r²SCAN + spin-orbit coupling run on Sc2Sr2O5 (space group C2/m), mobile holes (h⁺) finished: Seebeck coefficient at 300 K (doping 1e+18 per cm³) = 634 μV/K, Seebeck coefficient at 300 K (doping 1e+19 per cm³) = 437 μV/K, Seebeck coefficient at 300 K (doping 1e+20 per cm³) = 248 μV/K, Seebeck coefficient at 300 K (doping 1e+21 per cm³) = 102 μV/K
r²SCAN+U run on NiCs3F7 (space group P4/mbm) finished: static dielectric constant = 7.3
r2SCAN run on AlFe2Ge (space group Fm-3m) finished: nearest neighbours (Fe–Al) = 2.48 Å, nearest neighbours (Fe–Ge) = 2.48 Å
r²SCAN+rVV10 run on AsP5 (space group Cm), at 300 K finished: median speed (heat carriers along the best direction) = 2.6 km/s, median lifetime (heat carriers along the best direction) = 22 ps
r²SCAN+rVV10 run on In3YSe4 (space group R-3m) finished: rms displacement at 298 K (Y, c) = 0.123 Å, rms displacement at 298 K (Y, perpendicular to c) = 0.083 Å, rms displacement at 298 K (In, c) = 0.191 Å, rms displacement at 298 K (In, perpendicular to c) = 0.146 Å, rms displacement at 298 K (Se, c) = 0.143 Å, rms displacement at 298 K (Se, perpendicular to c) = 0.108 Å
r2SCAN run on ZrScAgS4 (space group Imma) finished: rms displacement at 298 K (Ag, a) = 0.118 Å, rms displacement at 298 K (Ag, b) = 0.129 Å, rms displacement at 298 K (Ag, c) = 0.122 Å, rms displacement at 298 K (Sc, a) = 0.105 Å, rms displacement at 298 K (Sc, b) = 0.098 Å, rms displacement at 298 K (Sc, c) = 0.100 Å
r2SCAN run on Rh4Cu3LaO12 (space group Im-3) finished: vibrational free energy (50 K) = 68 meV/atom, vibrational free energy (100 K) = 67 meV/atom, vibrational free energy (200 K) = 59 meV/atom, vibrational free energy (298 K) = 43 meV/atom, vibrational free energy (600 K) = -40 meV/atom, vibrational free energy (1000 K) = -205 meV/atom
HSE06 + spin-orbit coupling run on MgAs2 (space group I4122) finished: undoped Seebeck coefficient with scattering by density of states (900 K) = -749 μV/K